[HSE06] quartz (SiO₂) (space group P3₂21, no. 154), nitrogen-copper pair (N_O–Cuᵢ), charge +1, spin 1/2, about C1 symmetry, nucleus: N with 2 Si at 1.68 Å and 1 Cu at 1.82 Å, part of the defect, 1.82 Å from the atom with the most spin: local p-channel spin population (PAW-sphere projection) = 0.138 electrons